CsZnInP₂ (space group C2/m); DFT (r2SCAN); atomic volume: 28 Å³ per atom
AgCu₃ (space group P4/mmm); DFT (r2SCAN); atomic volume: 13 Å³ per atom